First-principles data

the gas-phase reaction Sn(NEt2)4 + H2S → Sn(NEt2)3(SH) + HNEt2 | r2SCAN-D4//PBE0-D3(BJ) (remark: not checked against measurements) | reaction enthalpy at 298 K: -70.3 kJ/mol